First-principles data

orthorhombic Hf3Cu4Ga4 (No. 71), (121) slab by r2SCAN meta-GGA -> vacuum work function 4.50 eV
NaTi2O4 (Pnma), (100) surface by r2SCAN meta-GGA -> vacuum work function 2.07 eV
ScFeGe (P-62m), (10-10) surface by r2SCAN meta-GGA -> vacuum work function 3.14 eV
monoclinic Hf2Ti2C3 (No. 12), (101) slab by r2SCAN meta-GGA -> vacuum work function 3.49 eV
orthorhombic MnFeGa (No. 62), (013) slab by r2SCAN meta-GGA -> vacuum work function 4.32 eV
LuZr2N3 (Immm), (105) surface by r2SCAN meta-GGA -> vacuum work function 1.99 eV
rhombohedral HfTi2N2 (No. 166), (01-18) slab by r2SCAN meta-GGA -> vacuum work function 2.88 eV
rhombohedral Ti4Co3 (No. 148), (02-21) slab by r2SCAN meta-GGA -> vacuum work function 3.60 eV
Sn3Te4 (R-3m), (0001) surface by r2SCAN+rVV10 -> vacuum work function 4.99 eV
rhombohedral HfZr3N4 (No. 166), (01-18) slab by r2SCAN meta-GGA -> vacuum work function 2.14 eV
tetragonal Y2Tl3 (No. 83), (310) slab by r2SCAN meta-GGA -> vacuum work function 3.46 eV
tetragonal Sc2Ni2In (No. 127), (211) slab, no spin by r2SCAN+rVV10 -> vacuum work function 3.87 eV
orthorhombic Ca3Au2Bi2 (No. 65), (111) slab by DFT (PBEsol) -> vacuum work function 3.52 eV
cubic Ni4SnSb12 (No. 204), (310) slab, no spin by r2SCAN meta-GGA -> vacuum work function 4.45 eV
ThTl3 (Pm-3m), (111) surface by r2SCAN meta-GGA -> vacuum work function 3.70 eV
hexagonal MoRu3 (No. 194), (20-21) slab by r2SCAN meta-GGA -> vacuum work function 4.79 eV
G-phase Ta6Co16Ge7, (100) slab by r2SCAN meta-GGA -> vacuum work function 4.81 eV
B2 HfCo (No. 221), (221) slab by r2SCAN meta-GGA -> vacuum work function 3.55 eV
Pr2Pd4P3 (I-4m2), (114) surface by r2SCAN meta-GGA -> vacuum work function 3.92 eV
orthorhombic Y2Ni2Sn (No. 71), (001) slab, no spin by r2SCAN+rVV10 -> vacuum work function 2.45 eV
monoclinic Zr2Ti2N3 (No. 12), (31-1) slab by r2SCAN meta-GGA -> vacuum work function 2.97 eV
tetragonal V2B (No. 87), (121) slab by r2SCAN meta-GGA -> vacuum work function 4.45 eV
NiAs-type manganese arsenide, (10-12) slab by r2SCAN meta-GGA -> vacuum work function 4.45 eV
hexagonal Re2N (No. 194), (0001) slab by r2SCAN meta-GGA -> vacuum work function 5.79 eV
orthorhombic BiReO4 (No. 63), (102) slab by r2SCAN meta-GGA -> vacuum work function 4.71 eV
tetragonal LiTiPd6 (No. 123), (100) slab by r2SCAN meta-GGA -> vacuum work function 3.91 eV
monoclinic Mn5Ga6 (No. 12), (42-1) slab by r2SCAN meta-GGA -> vacuum work function 4.40 eV
orthorhombic Ta3Mo (No. 71), (010) slab by r2SCAN meta-GGA -> vacuum work function 4.77 eV
hexagonal TaZn2 (No. 194), (11-22) slab by r2SCAN meta-GGA -> vacuum work function 4.35 eV
Sc7Ru2Te2 (Imm2), (010) surface by r2SCAN meta-GGA -> vacuum work function 3.88 eV
monoclinic Pd3AgBi (No. 11), (011) slab by DFT (PBEsol) -> vacuum work function 4.34 eV
rhombohedral Fe6CoGe (No. 166), (11-20) slab by r2SCAN meta-GGA -> vacuum work function 4.78 eV